Formula; Space group; Functional; Remark; Result
Ba2H6MnO6; P2_1/c; r2SCAN+U; -; isochoric specific heat capacity (298 K) 0.568 J/(g K)
Ba2TiSe4; I4/mmm; r2SCAN+rVV10; has imaginary modes; most negative phonon frequency -57 1/cm